According to HSE06 on r²SCAN+rVV10 geometries, B_Ga complexed with Sc_Ga at the (21-30) wall between 180° domains in wurtzite-structured GaN (kinked IDB*, kink spacing 2½ cells, migrating by kink motion, charge state 0, defect at fractional coordinates (0.333, 0.667, 0) and (-0.667, -0.333, 0) of the nonpolar parent cell, one defect per 87 Å² of wall) (remark: not checked against measurements) has a binding energy to the wall (positive if they attract) of 0.348 eV and a size of its energy difference between the two domains of 0.000 eV.
According to r²SCAN+rVV10, tungsten substituted on the hafnium site at the 180° domain wall on (100) in ferroelectric Pca2_1 HfO2 (tetragonal mode flipped across the wall, polar layers aligned, charge state +2, fractional position (0, 0, 0) in the non-polar parent cell, 1 defect per 51 Å² of wall) (remark: not checked against measurements; uncorrected for its images' field, which can attract the wall) has a binding energy to the wall (positive if they attract) of 0.157 eV and a size of its energy difference between the two domains of 0.003 eV.
According to r²SCAN+rVV10, a vacancy of O at the head-to-tail 90° domain wall on (011) in polar orthorhombic (Pca21) HfO2 (a twin that exchanges b and c, by the operation (a,c,b), charge 0, defect at (0.25, 0.75, 0.25) of the non-polar parent's cell, O site 3-fold in one domain and 4-fold in the other, one defect per 74 Å² of wall) (remark: not checked against measurements; the wall slides freely from some places) has a binding energy to the wall (positive if they attract) of 0.250 eV.
According to HSE06 on r²SCAN+rVV10 geometries, Lu in place of Al at the 180° domain wall on (10-10) in wurtzite AlN (the zigzag inversion boundary IDB*, charge 0, one defect per 185 Å² of wall) (remark: not checked against measurements) has a binding energy to the wall (positive if they attract) of 0.064 eV and a size of its energy difference between the two domains of 0.000 eV.
At the r²SCAN+rVV10 level, aluminum substituted on the hafnium site at the 180° domain wall on (010) in ferroelectric Pca2_1 HfO2 (same tetragonal pattern either side, aligned polar layers, biaxial strain of -2% across the polar axis, charge state -1, defect position (0, 0, 0) relative to the non-polar parent cell, one defect per 52 Å² of wall) (remark: not checked against measurements; the wall slides freely from some places; the wall is held partway through a step, so it depends on the defects' spacing; uncorrected for its images' field, which can attract the wall) shows a binding energy to the wall (positive if they attract) of 0.219 eV.